{"compound": "cubic indium monoarsenide", "space_group": "F-43m, cubic", "system": "(001) plane strained biaxially by +2%, remaining dimensions unchanged", "method": "PBE+D3", "calculated energy gap [eV]": 0.0, "measured": "unstrained InAs (sphalerite, F-43m): band gap 0.36 eV (at Γ)"}
{"compound": "NiPt2CoGe4", "space_group": "Pm, monoclinic", "system": "-1.6% [100] uniaxial strain", "method": "vdW-DF-C09", "calculated energy gap [eV]": 0.0}
{"compound": "HfO2", "space_group": "P42/nmc", "system": "+1% uniaxial strain along [001]", "method": "HSE06@PBE", "calculated energy gap [eV]": 6.5, "measured": "unstrained HfO2 (monoclinic, P21/c): band gap 5.8 eV"}
{"compound": "ScGaO3", "space_group": "R-3c, rhombohedral", "method": "DFT-HSE06", "calculated energy gap [eV]": 5.0}
{"compound": "Al", "space_group": "Fm-3m", "system": "started as fcc", "method": "revPBE+D3(BJ)", "calculated energy gap [eV]": 0.0, "measured": "band gap 0 eV (a metal, no gap)"}
{"compound": "HfSiC2", "space_group": "P3m1", "system": "+2% uniaxial strain along [0001]", "method": "DFT-r2SCAN", "calculated energy gap [eV]": 1.3}
{"compound": "SnGa4SiO10", "space_group": "Amm2, orthorhombic", "method": "HSE06@PBE", "calculated energy gap [eV]": 4.0}
{"compound": "Al3Co6TaTi2", "space_group": "Pmm2, orthorhombic", "system": "(001) plane strained biaxially by +1.5%, remaining dimensions unchanged", "method": "optB86b-vdW", "calculated energy gap [eV]": 0.0}